{"formula": "amorphous oxide with a metal composition of In:Ga:Zn = 3:1:1", "case": "O atom (neighbours In at 2.18 Å (which has 5 O), In at 2.22 Å (5 O), In at 2.36 Å (6 O), In at 2.39 Å (5 O); 2.61 Å from the defect) at an O vacancy holding one H (charge +1; as H on metal; the missing O was bonded to 3 In and 1 Ga; nearest metals Ga at 2.0 Å, In at 2.3 Å, In at 2.4 Å, In at 2.5 Å and In at 2.9 Å)", "xc": "r2SCAN ΔSCF", "remark": "not checked against measurements; a learned potential made the glass; without the cell's charged background, about 0.2 eV higher per unit of positive charge", "core-level O 1s binding-energy shift (relative to its element's mean in the defect-free film) [eV]": -0.24}
{"formula": "GaN", "sg": "P63mc", "case": "wurtzite structure, in hydrostatic tension", "xc": "RPBE", "remark": "not checked against measurements; the crystal gives way abruptly", "ideal hydrostatic tensile strength (first peak of the true stress) [GPa]": 24.3, "engineering mean linear strain at the peak stress [%]": 11.5}
{"formula": "gas-phase reaction Zn(Me-amd)2 + H2O → Zn(OH)(Me-amd) + HMe-amd", "case": "Me-amd: N,N'-dimethylacetamidinato", "xc": "r2SCAN-D4//PBE0-D3(BJ)", "remark": "not checked against measurements", "reaction enthalpy at 298 K [kJ/mol]": 37.4}
{"formula": "amorphous oxide with a metal composition of In:Ga:Zn = 10:1:1", "case": "O atom (neighbours In at 2.11 Å (which has 5 O), In at 2.23 Å (4 O), In at 2.25 Å (5 O), In at 2.34 Å (5 O); 2.09 Å from the defect) at an O vacancy (charge +2; the missing O was bonded to 4 In; nearest metals In at 2.1 Å, In at 2.3 Å, In at 2.7 Å, In at 2.9 Å and In at 3.2 Å)", "xc": "r2SCAN", "remark": "such values missed their lab check; a learned potential made the glass", "quadrupole coupling C_Q of ¹⁷O [MHz]": -2.53, "field-gradient asymmetry η": 0.58}
{"formula": "amorphous In-Ga oxide (In:Ga = 2:1)", "case": "O atom (bonded to 4 In; 2.59 Å from the defect) at interstitial H (charge -1; as H on metal; nearest metals In at 1.9 Å, In at 1.9 Å, Ga at 2.5 Å, Ga at 2.6 Å and In at 3.2 Å)", "xc": "r2SCAN", "remark": "not checked against measurements; a learned potential made the glass; usually not the lowest form at this charge; includes a lasting rearrangement of the glass; without the cell's charged background, about 0.2 eV higher per unit of positive charge; with the core hole its sign may differ", "initial-state O 1s binding-energy shift (relative to its element's mean in the defect-free film) [eV]": 0.19, "initial-state O 1s binding-energy shift (relative to the same atom without the defect) [eV]": 0.09}
{"formula": "TiSi2", "sg": "Fddd", "case": "randomly placed interstitial C atoms, 2.9 per 100 lattice sites", "xc": "PBEsol", "density of states at the Fermi level [states/(eV atom)]": 0.31}
{"formula": "gaseous ZrCl(OMe)3", "case": "name: chlorotrimethoxozirconium", "xc": "ωB97M-V//ωB97X-D3(BJ)", "remark": "not checked against measurements; the ion is at best metastable; a dipole-bound anion wouldn't show in this basis", "adiabatic electron affinity [eV]": -0.02}
{"formula": "one Ru atom on free-standing monolayer 1H-TaS2 with O in place of one S of the upper face", "case": "where it lands from above", "xc": "rev-vdW-DF2", "remark": "the same calculation in r2SCAN+rVV10 missed its lab check", "height above the sheet's mid-plane [Å]": 1.71}
{"formula": "hexagonal ZnO (P63mc) with Sb substituting for 6.25% of the Zn atoms (2.6×10²¹ cm⁻³)", "case": "periodic array of neutral dopants, at the undoped r2SCAN lattice, site symmetry 1, no spin-orbit coupling", "xc": "LAK on r2SCAN geometries", "remark": "not checked against measurements; another form is close in energy, and other methods may prefer it", "shift on doping of the lowest level into which the conduction band edge splits [eV]": -1.849, "spectral weight of the lowest level into which the conduction band edge splits [%]": 14, "shift on doping of the second-lowest level into which the conduction band edge splits [eV]": 0.675, "spectral weight of the second-lowest level into which the conduction band edge splits [%]": 67}
{"formula": "process e⁻ + CH2FCF3 → CF3 + CH2F⁻ (dissociative attachment, gas phase)", "case": "parent molecule: 1,1,1,2-tetrafluoroethane", "xc": "ωB97M-V//ωB97X-D3(BJ)", "remark": "not checked against measurements", "thermochemical threshold energy at 0 K [eV]": 3.98}
{"formula": "hydroxylated monoclinic ZrO2(-111), with 4.5 bridging OH per nm²", "case": "reaction O-H* + Ru(EtCp)2 → O-Ru(EtCp)* + EtCpH (Ru(EtCp)2 = bis(ethylcyclopentadienyl)ruthenium) at a full inhibitor layer of bis(dimethylamino)dimethylsilane (bound by SiMe2(NMe2)2 + H* → SiC4H12N* + C2H7N; 2.3 per nm²), less one molecule per cell,, 1.33 nm² cell, gas at 10 Pa", "xc": "transition-state theory on rev-vdW-DF2//r2SCAN+rVV10", "remark": "not checked against measurements; with estimated vibrations", "Arrhenius activation energy of the reaction from the adsorbed state (250 °C) [eV]": 2.59, "log10 of the rate constant of the reaction from the adsorbed state in s⁻¹ (250 °C)": -12.4, "log10 of the reverse rate constant in s⁻¹ (250 °C)": 5.3, "log10 of the reaction probability per collision (250 °C)": -22.1}
{"formula": "α-cristobalite SiO2(101) with 4.9 single silanols per nm²", "case": "etch step (*NH)3SiF + H(g) → (*NH)2SiHF + *NH• (H• breaking the Si-N back bond, from the Si side; NH in place of three of the site's O neighbours), 1.63 nm² cell", "xc": "HSE06-D3(BJ)//r2SCAN+rVV10 with a ωB97M-V cluster correction", "remark": "not checked against measurements", "adsorption energy before reaction (negative if bound) [eV]": 0.01}
{"formula": "bare molybdenum(110)", "case": "reaction Mo(NtBu)2(NMe2)2 → Mo(NtBu)(NMe2)2* + NtBu* (Mo(NtBu)2(NMe2)2 = bis(tert-butylimido)bis(dimethylamido)molybdenum) at a full inhibitor layer of (dimethylamino)trimethylsilane (bound by SiMe3(NMe2) → SiC5H14N* + ½ H2; 2.0 per nm²), less one molecule per cell,, in-plane cell area 1.54 nm², pressure of the gas 10 Pa", "xc": "transition-state theory on rev-vdW-DF2//r2SCAN+rVV10", "remark": "not checked against measurements; the inhibitors move aside, over an unknown barrier; with estimated vibrations", "Arrhenius activation energy of the reaction from the adsorbed state (250 °C) [eV]": 0.62, "log10 of the rate constant of the reaction from the adsorbed state in s⁻¹ (250 °C)": 7.1, "log10 of the reverse rate constant in s⁻¹ (250 °C)": 6.4, "log10 of the forward rate per site in s⁻¹, ignoring the reverse reaction (250 °C)": 4.1}
{"formula": "AlN", "sg": "No. 186", "case": "ordered alloy with Cd substituting for 1 of 8 Al atoms, hexagonal wurtzite, P3m1-symmetric Al7CdN8 cell with no net charge, shear deformation in the (10-10)[-12-10] system, otherwise stress-free", "xc": "RPBE", "true shear stress (at 21% shear strain) [GPa]": 14.1, "true shear stress (at 24.5% shear strain) [GPa]": 14.4, "true shear stress (at 26.2% shear strain) [GPa]": 14.0, "true shear stress (at 28% shear strain) [GPa]": 12.8}
{"formula": "vacancy-compensated Sc-doped Pca2₁ ZrO2, Sc on 12.5% of cation sites and vacancies on 3.12% of O sites", "case": "zero stress, one Zr28Sc4O62 SQS supercell, coherent switching, oxygen moving across the cation planes, Pbcm pathway", "xc": "r2SCAN+rVV10", "remark": "the polar phase is strongly distorted", "volume per cation site (at the transition state) [Å³]": 33.32, "theoretical band gap (at the transition state) [eV]": 3.51}
{"formula": "AlH(CH2)(CH3) + HCl abstraction channel of the gas-phase Cl + AlH(CH3)2 reaction", "xc": "ωB97M-V//ωB97X-D3(BJ)", "Eckart tunneling factor at the highest transition state (100 °C)": 1, "Eckart tunneling factor at the highest transition state (200 °C)": 1, "Eckart tunneling factor at the highest transition state (300 °C)": 1, "Eckart tunneling factor at the highest transition state (400 °C)": 1}
{"formula": "amorphous oxide with a metal composition of In:Ga:Zn = 1:2:1", "case": "O atom (bonded to 1 In, 1 Ga and 1 Zn at 1.78 to 2.08 Å), defect-free quenched configuration #1", "xc": "r2SCAN with semicore states", "remark": "such values missed their lab check; a learned potential made the glass", "quadrupole coupling C_Q of ¹⁷O [MHz]": 4.84}
{"formula": "Zr3O", "sg": "No. 167", "case": "relaxed using the r2SCAN functional", "xc": "r2SCAN with spin–orbit coupling + Boltzmann transport with a constant relaxation time", "remark": "the same calculation in r2SCAN missed its lab check on Hall coefficients for a constant mean free path; a component's sign depends on the scattering that is assumed; so anisotropic that a polycrystal's value can lie far from the mean", "ordinary weak-field Hall coefficient at 295 K (negative if electron-like) (field along a) [×10⁻¹⁰ m³/C]": -10.9, "ordinary weak-field Hall coefficient at 295 K (negative if electron-like) (field along c) [×10⁻¹⁰ m³/C]": -8.07, "ordinary weak-field Hall coefficient at 295 K (negative if electron-like) (averaged over directions) [×10⁻¹⁰ m³/C]": -9.95}
{"formula": "amorphous In-Zn oxide (In:Zn = 1:1)", "case": "O atom (bonded to 1 In and 3 Zn; to 1 In and 2 Zn without the defect; 3.71 Å from the defect) at interstitial H (charge -1; as H on metal; nearest metals Zn at 1.6 Å, In at 1.9 Å, Zn at 2.4 Å, Zn at 2.7 Å and In at 2.8 Å)", "xc": "LAK on r2SCAN geometries", "remark": "such values missed their lab check; a learned potential made the glass; usually not the lowest form at this charge", "quadrupole coupling C_Q of ¹⁷O [MHz]": 2.83}
{"formula": "gaseous GeMeI2", "case": "name: diiodo(methyl)germanium", "xc": "B2GP-PLYP-D3(BJ)//ωB97X-D3(BJ)", "remark": "not checked against measurements; probably a little low, as the bonds to iodine come out too short", "vertical electron affinity [eV]": 2.14, "anion vertical detachment energy [eV]": 3.44}
{"formula": "random fcc Ag0.5Pd0.5 alloy sheared on (111) by half of 1/6[11-2]", "case": "without solute segregation", "xc": "r2SCAN", "remark": "rough", "expansion normal to the fault [Å]": 0.07}
{"formula": "excess Sr atom dissolved in methylated organosilicate (SiCOH), one –CH3 per Si", "case": "charge state +2, averaged over cells", "xc": "r2SCAN", "remark": "the glass is a bond-switching model", "Bader charge of Sr (at the start of migration) [e]": 1.70, "net spin moment (at the start of migration) [μB]": 0, "distance from Sr to its nearest atom (at the start of migration) [Å]": 2.52, "strain energy of the glass (at the start of migration) [eV]": 1.51}
{"formula": "decomposition of adsorbed BOC(CF3)(CHC(CF3)(O)) to adsorbed hexafluoroacetylacetonate and an adsorbed boron atom on Ru(0001)", "case": "hfac: hexafluoroacetylacetonate", "xc": "RPBE//rev-vdW-DF2", "remark": "not checked against measurements", "reaction energy (each species adsorbed separately) [eV]": 0.52}
{"formula": "sinoite (Si2N2O)", "case": "Mg_i center, at the global minimum of its migration energy profile", "xc": "HSE06", "remark": "not checked against measurements", "relaxation volume (charge +2, Fermi level at the valence band top) [Å³]": -11.5, "relaxation volume (charge +2, Fermi level at the conduction band bottom) [Å³]": 7.0}